transition-state theory on optB88-vdW//r2SCAN+rVV10 (no better than guessing on published processes) gives the initial uptake of MoCl5 with no inhibitor on hydrogen-terminated silicon (100) (2×1, one hydrogen per dimer atom) compared to amorphous SiO2 with 4.1 OH groups per square nanometer (10 Pa precursor partial pressure) (remark: r2SCAN+rVV10 missed its lab check on sticking probabilities; first steps on ideal surfaces, not a film's selectivity; one patch of a glass that a learned potential made; the slab has a lower form; this approach missed its lab check on selectivity; uptake on SiO2 may be too low) a decadic logarithm of the rate of uptake on H-terminated Si normalised to that on SiO2 (250 °C) of -4.1, a decadic logarithm of the rate of uptake on H-terminated Si normalised to that on SiO2 (400 °C) of -3.7 and a decadic logarithm of the rate of uptake on H-terminated Si normalised to that on SiO2 (550 °C) of -3.0.